Computed values

We ran r2SCAN on Ti4GaC2P (P-6m2) and found that its phonon-induced electrical resistivity parallel to the basal plane at 300 K is 20.46 μΩ-cm, its e-ph resistivity at 300 K (I ∥ c) is 51.83 μΩ-cm, its EPC constant λ is 0.381 and its 300 K electron mean free path is 5.264 nm. When ScAl5N6 (P-4m2) (+0.8% biaxial strain in the (110) plane) is calculated with DD-RSH-CAM, the calculated lowest direct bandgap is 4.702 eV. When copper silver mercury iodide (CuAgHgI4) (I-4) is calculated with r2SCAN, the effective mass of electrons is 0.27 m_e. We ran PBEsol on magnesium tantalum oxide (MgTa2O6) (P42/mnm) (-1.5% biaxial strain parallel to (001)) (remark: without LO-TO splitting) and found that its highest-frequency Γ mode without LO–TO splitting is 896 cm^-1.